Calculated properties

Calculations on Ba4BiSe2 (space group I41/amd) with DFT-r2SCAN yield a cell length a of 10.68 angstrom and a c of 10.46 angstrom.